## gallium aluminum nitride GaAlN2 (space group P3m1), neutral gallium-site vacancy (V_Ga) (site 3 of 3), 48-atom cell, chemical potentials of the pure elements
PBEsol results
remark: doubtful: it includes the strain energy of another functional's geometry
defect formation energy: 7.6 eV